formula; system; theory; result
aqueous [SiO(C2H2O3)(OH)2]²⁻ ion; "tetrahedral, singlet, ligand bound by 1 alcohol O; ligand, in any protonation state: glycolate"; B3LYP-D4/C-PCM with no outer waters; "bond length from Si to the ligand's alcohol O 1.681 Å; Si–O distance (terminal oxo) 1.572 Å; shortest silicon–hydroxide bond length 1.663 Å; longest Si–O(hydroxide) bond length 1.672 Å"
aqueous [Si(C2H2O3)(OH)2(H2O)] complex; "trigonal bipyramidal, singlet, ligand bound by 1 alcohol O and 1 carboxyl O; ligand, in any protonation state: glycolate"; B3LYP-D4/C-PCM with no outer waters; "bond length from Si to the ligand's alcohol O 1.668 Å; d(Si–O_carboxyl) 1.784 Å; Si–O_OH distance 1.647 Å; Si–OH2 bond length 1.959 Å"
aqueous [SiO(C3H4O3)(OH)2]²⁻ ion; "tetrahedral, singlet, ligand bound by 1 alcohol O; ligand, in any protonation state: L-lactate"; B3LYP-D4/C-PCM with no outer waters; "bond length from Si to the ligand's alcohol O 1.676 Å; Si–O distance (terminal oxo) 1.570 Å; Si–O_OH distance 1.672 Å"